## V_O + H + F complex near the a-HfO2/a-SiO2 interface, 0.3 angstroms inside the HfO2 (amorphous) from interface 1
r2SCAN results
remark: one site in one model; the glass itself may hold the carrier; the same calculation in HSE06 missed its lab check
transition level above valence band of amorphous HfO2 (0/-2): 3.95 eV